According to r2SCAN+SOC, the (100) surface of CaPt2GaSn (P4/nmm) (8.5 Å film) has a work function of 4.00 eV.